Calculated properties

tetragonal Ba2CuWO6 (I4/mmm), neutral Ba-site vacancy, calculated in a cell of 30 atoms / DFT (r2SCAN) / average nearest-neighbor outward relaxation at the defect site -0.008 Å / maximum displacement of a host atom from its unrelaxed position 0.338 Å
Ca2AgZn4Ge3 (P-4m2) / DFT (LDA) / near-Fermi-level density of states (DOS, window half-width ≈ 0.4 eV) 0.258 states/eV per atom
(11-20) rhombohedral ordered Ba0.5Sr0.5Te surface (R-3m), 9.6 Å slab / HSE03 / electron affinity χ 2.3 eV
(11-20) hexagonal CePdSb surface (P63/mmc), 4.6 Å slab / r2SCAN+SOC / net magnetization 0.3 μB/atom
RbSbO2 (C2/c), (001) surface, 4.7 Å film / DFT (r2SCAN) / ionisation energy 4.6 eV
PdAg2 (Pnma), (100) surface, 11.5 Å film / rev-vdW-DF2 (remark: doubtful: it includes the strain energy of another functional's geometry) / surface energy σ 1.4 J/m^2
tetragonal VRuNiGa (I-4m2) / DFT (r2SCAN) / cell length a 3.832 Å / lattice constant c 6.901 Å / density 9.191 g cm⁻³ / mean nearest-neighbour (NN) spacing 2.578 Å / minimum nearest-neighbour distance 2.578 Å
rhombohedral cobalt(II) selenide (R3m), Se-site Bi, 1 out of 15 / DFT (LDA) / near-Fermi-level density of states (DOS, window half-width ≈ 0.4 eV) 0.913 states/eV per atom
(110) tetragonal CuAsO4 surface (I41md), 9.0 Å slab / DFT (r2SCAN) / electron affinity χ 7.6 eV
cubic ordered Hf0.5Zr0.5Ni2 (F-43m), neutral antisite Hf on the Ni sublattice, 24-atom supercell, referenced to the pure elements / TM (remark: doubtful: it includes the strain energy of another functional's geometry) / formation energy 0.9 eV
rhombohedral Rh4Ni (R-3m) / DFT (r2SCAN) / bulk modulus B 262 GPa
MnPdNiGa (I-4m2), (100) surface, 7.6 Å film / DFT (PBEsol) / near-Fermi-level density of states (DOS, window half-width ≈ 0.2 eV) 0.625 states/eV per atom / near-EF spin polarization -2.57 % / maximum local spin moment 4.034 μB